DFT results

[DFT-r2SCAN] N1 Ta1 Ti3 in C2/m, #12: 450 nm reflectance = 48 %, 550 nm reflectance = 53 %, 633 nm reflectance = 56 %, 650 nm reflectance = 57 %
[DFT-r2SCAN] CaRh2Ga2 in P4/nmm: 450 nm reflectance = 57 %, 550 nm reflectance = 59 %, 633 nm reflectance = 63 %, 650 nm reflectance = 63 %
[DFT-r2SCAN] CaYGa2 in Fm-3m: 450 nm reflectance = 67 %, 550 nm reflectance = 61 %, 633 nm reflectance = 53 %, 650 nm reflectance = 51 %
[DFT-r2SCAN] Ag2 Ga2 Zn3 in C2/m, #12: 450 nm reflectance = 77 %, 550 nm reflectance = 80 %, 633 nm reflectance = 80 %, 650 nm reflectance = 80 %